ZrC in F-43m, on the lattice of TiC / DFT-PBE / calculated smallest direct gap 0.506 eV
TaFeCaSrO6 in F-43m / PW91 / net moment 0.47 μB per atom